DFT results

According to r2SCAN+rVV10, AsHfLaO6 in C2/c has a calculated E_g of 4.8 eV.

At the r2SCAN level, Mg2Mn3Si in C2 shows a calculated E_g of 0.0 eV.

As measured, BeO (P63mc) has a band gap of 10.59 eV (ground-state structure, not zinc-blende; at Γ). According to HSE06, BeO in Fm-3m has a calculated E_g of 10.3 eV.

At the HSE06 level, Cs4Fe2Mo2O11 in P21/m shows a calculated E_g of 4.2 eV.

At the r2SCAN level, Au2O5Ru in Cmmm shows a calculated E_g of 0.4 eV.

At the HSE06 level, F2INa15O18Sn4 in P2 shows a calculated E_g of 1.9 eV.

At the HSE06 level, B2BaO6Zr in R-3 shows a calculated E_g of 6.0 eV.

In the lab, InSe (rhombohedral, R3m) shows a band gap of 1.32 eV (indirect). At the HSE06 level, InSe in I4/mcm shows a calculated E_g of 0.0 eV.

At the r2SCAN+rVV10 level, Al2HfSe5 in P21/m shows a calculated E_g of 1.1 eV.

At the r2SCAN+U level, BFeMg2O5 in Pbam shows a calculated E_g of 2.0 eV.

According to r2SCAN+rVV10, Pt2IrO6 in P-31m has a calculated E_g of 0.4 eV.

At the HSE06 level, Au4CsRb3 in Pmm2 shows a calculated E_g of 0.2 eV.

According to HSE06, Fe4AlGeO8 in P213 has a calculated E_g of 1.7 eV.

At the HSE06 level, BaBe5P4 in I-4 shows a calculated E_g of 0.7 eV.

According to r2SCAN+rVV10, NiS3TeV in P4mm has a calculated E_g of 0.0 eV.

According to r2SCAN, CN2Ti in R-3m has a calculated E_g of 0.0 eV.